PBE predicts that Co₃NiSi₈ in Cmmm (under biaxial strain of -1.5% in the (001) plane) has a DOS within ~0.4 eV of E_F of 0.269 states/eV per atom. PBEsol gives Ti3Nb2C2N3 in Imm2 (-0.75% biaxial strain in the (001) plane) an atomic volume of 9.9 Å³ per atom. GW (G0W0@PBEsol) gives SnPtS4 in P-3m1 a calculated minimum vertical band gap of 1.934 eV. LDA gives merenskyite (PdTe₂) (cell parameters taken from NiTe₂) a DOS within ~0.2 eV of E_F of 0.484 states/eV per atom. PBEsol predicts that TaNb3Co8 in R3m (+1.5% biaxial strain in the (0001) plane) has an atomic volume of 12.5 Å³ per atom. HSE06@PBE predicts that GaAl₂Sb₃ in Imm2 (uniaxial strain ∥ [010]: +1.5%) has a calculated minimum vertical band gap of 1.496 eV. r2SCAN gives a two-dimensional crystal of BiTeCl an electron affinity (EA) of 4.13 eV. PBEsol predicts that ordered Sn₀.₅Ge₀.₅ in P6₃mc has an a-axis lattice constant of 4.311 Å, a cell length c of 7.092 Å, a ρ of 5.567 g/cc and an average nearest-neighbour interatomic distance of 2.643 Å.